{"compound": "ZrPtS4", "space_group": "P2/m", "method": "LDA", "harmonic average of the effective mass of holes over crystal directions [m_0]": 0.509}
{"compound": "4H-SiC", "space_group": "P63mc", "system": "+3% uniaxial strain along [0001], other dimensions held", "method": "GFN1-xTB (tight binding)", "harmonic average of the effective mass of holes over crystal directions [m_0]": 0.994, "strain-induced change in total energy [meV atom⁻¹]": 13.70, "σ (uniaxial, tension positive) [GPa]": 12.66, "experiment": "unstrained SiC (4H, P63mc): hole mass = 1 m_e (300 K)"}
{"compound": "Ba2O6SnTi", "space_group": "P4/mmm", "system": "at 16 GPa", "method": "PBE+U", "harmonic average of the effective mass of holes over crystal directions [m_0]": 1.028}
{"compound": "CdSeTeZn", "space_group": "Pmm2", "system": "+1% uniaxial strain along [010]", "method": "PBE+D3(BJ)", "harmonic average of the effective mass of holes over crystal directions [m_0]": 0.173}
{"compound": "CuAu-ordered AsGa2P", "system": "-3% biaxial strain in the (001) plane", "method": "r²SCAN+D3(BJ)", "harmonic average of the effective mass of holes over crystal directions [m_0]": 0.186, "strain-induced change in total energy [meV atom⁻¹]": 17.95, "mean in-plane stress σ∥ (positive = tensile) [GPa]": -4.642}
{"compound": "willemite-II silicon nitride", "system": "+1% biaxial strain in the (111) plane", "method": "PBE", "remark": "doubtful", "harmonic average of the effective mass of holes over crystal directions [m_0]": 1.320, "strain-induced change in total energy [meV atom⁻¹]": 3.455}
{"compound": "Ge3O8Si", "space_group": "Immm", "system": "-3% biaxial strain in the (001) plane, other dimensions held", "method": "LDA", "harmonic average of the effective mass of holes over crystal directions [m_0]": 1.212, "strain-induced change in total energy [meV atom⁻¹]": 46.01, "mean in-plane stress σ∥ (positive = tensile) [GPa]": -29.12}
{"compound": "S7SeW4", "space_group": "P3m1", "system": "-3% uniaxial strain along [11-20]", "method": "GFN1-xTB (tight binding)", "remark": "doubtful: it relaxed to a cell whose proportions differ from the given one's by over 8%", "harmonic average of the effective mass of holes over crystal directions [m_0]": 0.830, "strain-induced change in total energy [meV atom⁻¹]": 10.38, "σ (uniaxial, tension positive) [GPa]": -6.697}
{"compound": "tetragonal SrZrO3", "space_group": "I4/mcm", "method": "GLLB-SC", "remark": "doubtful", "harmonic average of the effective mass of holes over crystal directions [m_0]": 2.973}
{"compound": "Al2BaHfO6", "space_group": "P4/mmm", "method": "PBEsol", "remark": "doubtful", "harmonic average of the effective mass of holes over crystal directions [m_0]": 2.173}
{"compound": "AlB3N4", "space_group": "Amm2", "system": "at 1.5 GPa", "method": "GFN1-xTB (tight binding)", "remark": "doubtful: it relaxed to a cell whose proportions differ from the given one's by over 8%", "harmonic average of the effective mass of holes over crystal directions [m_0]": 1.408}
{"compound": "MoSe6Te2W3", "space_group": "Pm", "system": "-2.4% biaxial strain in the (001) plane, other dimensions held", "method": "PBE+D3(BJ)", "remark": "doubtful", "harmonic average of the effective mass of holes over crystal directions [m_0]": 0.596}
{"compound": "Hf2LaNaO6", "space_group": "P4/mmm", "method": "PBEsol", "remark": "doubtful", "harmonic average of the effective mass of holes over crystal directions [m_0]": 1.591}
{"compound": "AlGaIn2N4", "space_group": "P3m1", "system": "+2.4% uniaxial strain along [0001]", "method": "PBEsol", "remark": "doubtful: the gap is so narrow that the bands may be inverted", "harmonic average of the effective mass of holes over crystal directions [m_0]": 0.175}
{"compound": "GeSi", "space_group": "R3m", "system": "+1% biaxial strain in the (11-20) plane", "method": "PBEsol", "harmonic average of the effective mass of holes over crystal directions [m_0]": 0.117, "strain-induced change in total energy [meV atom⁻¹]": 2.415, "mean in-plane stress σ∥ (positive = tensile) [GPa]": 1.793}
{"compound": "GaAl2BN4", "space_group": "Pm", "method": "r²SCAN", "harmonic average of the effective mass of holes over crystal directions [m_0]": 0.620}
{"compound": "Mo3S3Te5W", "space_group": "Pm", "system": "-1.6% biaxial strain in the (001) plane", "method": "PBEsol", "harmonic average of the effective mass of holes over crystal directions [m_0]": 1.810}
{"compound": "SnGeSe2", "system": "sheet", "method": "revTPSS", "harmonic average of the effective mass of holes over crystal directions [m_0]": 0.140}
{"compound": "Ga4SSe3", "space_group": "P3m1", "method": "LDA", "harmonic average of the effective mass of holes over crystal directions [m_0]": 0.265}
{"compound": "AsNa6PS4Se4", "space_group": "P1", "method": "PBEsol", "harmonic average of the effective mass of holes over crystal directions [m_0]": 0.837}
{"compound": "Cd2MoO8W", "space_group": "P2", "method": "PBEsol", "remark": "doubtful", "harmonic average of the effective mass of holes over crystal directions [m_0]": 1.037}
{"compound": "CsFeS2", "space_group": "Immm", "system": "+0.5% uniaxial strain along [010]", "method": "r²SCAN+rVV10", "harmonic average of the effective mass of holes over crystal directions [m_0]": 1.357, "max. atomic spin moment ms [Bohr magnetons]": 3.267}
{"compound": "BCT-zinc(II) oxide", "system": "+3% biaxial strain in the (001) plane, other dimensions held", "method": "PBEsol", "harmonic average of the effective mass of holes over crystal directions [m_0]": 0.333, "strain-induced change in total energy [meV atom⁻¹]": 16.45, "mean in-plane stress σ∥ (positive = tensile) [GPa]": 7.034, "experiment": "unstrained ZnO (P63mc): hole mass = 0.59 m_e (overall value)"}
{"compound": "Pb6W2O10Br3Cl", "space_group": "Amm2", "system": "+2% uniaxial strain along [001]", "method": "PBE", "harmonic average of the effective mass of holes over crystal directions [m_0]": 0.962, "strain-induced change in total energy [meV atom⁻¹]": 0.502, "σ (uniaxial, tension positive) [GPa]": 0.510}